Formula; Space group; Functional; Cell volume per atom [Å^3/atom]
Lu8O8H7F; #160; r²SCAN; 11.8